With r2SCAN+U, we obtain for BaFe2TiO6 in C2/m a ρ$_{calc}$ of 4.99 g/cc.